Compound  Case  Functional  Remark  Sphere-projected s population difference for the same atom (defective minus defect-free)
amorphous InGaZnO4 (cooled at 3 K/ps)  Ga atom (with a share of the trapped electrons; neighbours O at 1.88 and 1.88 Å; nearest metal Zn at 2.49 Å; 1.68 Å from the defect) at an O vacancy (charge 0; the missing O was bonded to 1 In, 1 Ga and 2 Zn; nearest metals Ga at 1.7 Å, Zn at 1.7 Å, In at 2.6 Å, Zn at 2.8 Å and Ga at 3.7 Å)  r²SCAN  a learned potential made the glass  0.23